## MnRbSb in P4/nmm, in the unit cell of CsMnSb
PBEsol results
remark: doubtful
longitudinal sound speed in the polycrystalline material: 2.145 km/s
isotropic aggregate V$_{S}$: 1.440 km/s
Debye temperature derived from elastic moduli: 148.2 K

## BaPbTi2O6 in Fm-3m
MACE-MPA-0+D3(BJ) (machine-learned potential) results
longitudinal sound speed in the polycrystalline material: 6.643 km/s
isotropic aggregate V$_{S}$: 3.773 km/s
Debye temperature derived from elastic moduli: 536.7 K

## YSb in P63/mmc
PBEsol results
longitudinal sound speed in the polycrystalline material: 4.362 km/s
isotropic aggregate V$_{S}$: 2.491 km/s
Debye temperature derived from elastic moduli: 266.5 K

## GeTiO$_{3}$ in Pm$\bar{3}$m
SevenNet-l3i5 (machine-learned potential) results
longitudinal sound speed in the polycrystalline material: 8.069 km/s
isotropic aggregate V$_{S}$: 4.180 km/s
Debye temperature derived from elastic moduli: 613.8 K

## Fe$_{4}$NiCo$_{3}$ in Im$\bar{3}$m
MACE-MPA-0 (machine-learned potential) results
longitudinal sound speed in the polycrystalline material: 6.228 km/s
isotropic aggregate V$_{S}$: 3.285 km/s
Debye temperature derived from elastic moduli: 482.1 K

## Ti in Fm-3m
rev-vdW-DF2 results
longitudinal sound speed in the polycrystalline material: 5.846 km/s
isotropic aggregate V$_{S}$: 2.720 km/s
Debye temperature derived from elastic moduli: 354.5 K
experiment: Ti (P63/mmc): longitudinal speed of sound 6000 m/s (mean value), transverse speed of sound 3.12 km/s (commercially pure); Ti (hcp, P63/mmc): Debye temperature 420 K (determined near 4 K)

## AgBa$_{2}$O$_{6}$I in Fm$\bar{3}$m
MACE-MPA-0 (machine-learned potential) results
longitudinal sound speed in the polycrystalline material: 4.135 km/s
isotropic aggregate V$_{S}$: 2.216 km/s
Debye temperature derived from elastic moduli: 292.9 K

## skutterudite IrP3 in Im-3
PBEsol results
longitudinal sound speed in the polycrystalline material: 6.821 km/s
isotropic aggregate V$_{S}$: 4.003 km/s
Debye temperature derived from elastic moduli: 523.7 K